bare W(110) versus amorphous Si3N4 with 4.3 NH2 and 4.3 NH per nm², initial uptake of MoOF4 after the inhibitor acetylacetone (enol) (100 Pa; a full layer wherever it stays), precursor at 10 Pa by transition-state theory on rev-vdW-DF2//r2SCAN+rVV10 (no better than guessing on published processes) (remark: this method missed its lab check on sticking probabilities; first steps on ideal surfaces, not a film's selectivity; one patch of a glass that a learned potential made; the limits are for a further step that takes 1 s or no time; the slab has a lower form; this approach missed its lab check on selectivity; uptake on W(110) may be too high) => lower estimate of log10 of the relative uptake rate, W(110) vs. Si3N4, at T = 250 °C -2.2, lower estimate of log10 of the relative uptake rate, W(110) vs. Si3N4, at T = 400 °C -5.6, lower estimate of log10 of the relative uptake rate, W(110) vs. Si3N4, at T = 550 °C -7.6, upper estimate of log10 of the uptake rate on W(110) relative to Si3N4 at 250 °C -0.1, upper estimate of log10 of the uptake rate on W(110) relative to Si3N4 at 400 °C -0.6, upper estimate of log10 of the uptake rate on W(110) relative to Si3N4 at 550 °C -1.2